Calculated properties

| formula | case | theory | remark | result |
|---|---|---|---|---|
| CH3OH* → CH2OH* + H* on Ir(111) precovered with 7.8 Cl/nm² | 1.03 nm² cell | optB88-vdW//rev-vdW-DF2 | the same calculation in rev-vdW-DF2 missed its lab check on clean surfaces' barriers; the layer rearranges into a higher form than its reference, and a lower one may exist; the barrier may be too high, as the path starts above the reactants' lowest state; the search may have missed a lower arrangement of the layer | forward activation barrier from the adsorbed reactant 1.15 eV; transition-state energy relative to the separately adsorbed products 0.60 eV |
| hexagonal La2O3 | Zr–H complex (Zr_La–H_i), charge +1, spin 1/2, about C1 symmetry, nucleus: O with 1 H at 1.02 Å and 5 La at 2.47 to 2.94 Å, 1.02 Å from the atom with the most spin | HSE | this charge is never the stable one | oxygen-17 hyperfine interaction tensor eigenvalue closest to zero -97.9 MHz; ¹⁷O A-tensor eigenvalue of intermediate magnitude -98.1 MHz; ¹⁷O principal hyperfine coupling constant (largest in magnitude) -148 MHz; core-polarisation term of the isotropic ¹⁷O HFCC 12.4 MHz |
| the aqueous cleavage of the Si-N bond of Si(CH3)(NH2)2-NHSiH3 (a cluster model of SiCN) by two HF | 3 further explicit waters, etchant at 1 mol/L, its parts already together, associative path | LC-ωPBE-D3(BJ)/SMD//B3LYP-D4 | this method missed its lab check | complexation free energy at 25 °C (reactant complex minus separated reactants) -9.6 kJ/mol; G(first intermediate, adduct) − G(separated reactants) at 25 °C -37.8 kJ/mol; relative Gibbs energy of the adduct INT2 (25 °C, separated reactants as zero) -72.6 kJ/mol; ΔG(TS3, Si–F formation) vs. separated reactants at 25 °C -50.9 kJ/mol; free energy of adduct intermediate IM3 with respect to the isolated reactants at 25 °C -83.5 kJ/mol; relative Gibbs energy of TS4 (hydrogen transfer, 25 °C, separated reactants taken as zero) -55.4 kJ/mol |
| Cl-covered Si(100)-p(2×1) with all dimers doubly occupied (one Cl per dimer Si) | C atom (in C2H2; bonded to H and C, and to Cl of the surface) of reacted C2H2 (turned into C2H2Cl (with Cl from the slab, on Si)), coverage 0.85 per nm² | r²SCAN ΔSCF on r²SCAN+rVV10 geometries | not checked against measurements; other products may be lower; less sure, as electrons probably drifted into a level that the hole pulls down | C 1s binding energy shift relative to the C atom bonded to H and C in gas-phase C2H2 -0.58 eV; final-state term of the C 1s core-level binding energy shift relative to the free C2H2 molecule, C bonded to H and C -3.02 eV |
| α-cristobalite SiO2(101) with 4.9 single silanols per nm² | etch step (*O)SiF3 + HCl(g) + NH3(g) → *OH + NH3(g) + SiClF3(g) (HCl breaking the last Si-O back bond, with NH3 as the proton's relay; once the site has reacted with 2 HF), 1.63 nm² cell | HSE06-D3(BJ)//r²SCAN+rVV10 with a ωB97M-V cluster correction | r2SCAN+rVV10 missed its lab check on barriers; a higher saddle may lie on the way; a proton is already shared or passed in the adsorbed state; the saddle covers only a later part of the step | energy barrier from the adsorbed reactants to the transition state 1.56 eV |
| amorphous GaZnO_x (Ga/Zn = 1/5) | Zn atom (bonded to 4 O at 1.93 to 2.15 Å), defect-free, quenched sample 4 | r²SCAN with semicore states | such values missed their lab check; a learned potential made the glass | ⁶⁷Zn C_Q -20.8 MHz |
| reaction SiH2Cl2* → SiH2Cl* + Cl* on Si-terminated C54-TiSi2(111) precovered with 3.9 (Cp) per nm² | 1.82 nm² cell | harmonic transition-state theory on rev-vdW-DF2 | this method missed its lab check on clean surfaces' barriers; the layer has a lower arrangement that the search missed; the barrier may be too high, as the path starts above the reactants' lowest state; only an estimate, as no saddle converged; further bonds break past the saddle | log10 of the forward rate coefficient in s⁻¹ at 200 °C -1.3; log10 of the forward rate coefficient in s⁻¹ at 300 °C 0.8; log10 of the forward rate coefficient in s⁻¹ at 400 °C 2.3; log10 of the unblocked reaction probability per gas-surface encounter at 300 °C (no blocking by the layer) -12.3 |
| anatase TiO2 | Mg substituting for Ti (MgTi), net spin 1 μB at charge +1 and 0 μB at charge 0 | DD-r²SCAN | the same atoms are lower as another defect; from an extrapolated curve; such values missed their lab check | energy released on relaxing charge state +1 from the equilibrium geometry of charge state 0 to its own 1.30 eV; Huang–Rhys factor in charge state +1, starting from the geometry of charge state 0 30 |